Computed values

2H-molybdenum ditelluride by r2SCAN => electronic permittivity 14.46, lowest optical vibration 17 cm⁻¹, highest vibration at Γ, with the longitudinal shift 291 cm⁻¹, largest principal refractive index 4.26, largest principal Born charge of Mo -1.13 e; vs measured: electronic permittivity = 8.4 (2H, along c, 77 K, derived from reflectance at 1.6 um, liquid-nitrogen temperature)
Li(H2Se)(SeH) (space group C2/m, #12) by r2SCAN+rVV10 => volume 19.2 Å³ per atom
Pd3Sb (space group Cmcm, #63), no spin by r2SCAN => volume 16.4 Å³ per atom
RhNbO4 (space group I41md, #109) by r2SCAN+rVV10 => volume 11.1 Å³ per atom